Computed values

crystal, case, method, "min. d(Cl–Rh), adsorbate Cl to surface Rh [Å]"
atomic Cl adsorbed on bare Rh(111), coverage 1.01 per nm², vdW-DF2, 2.54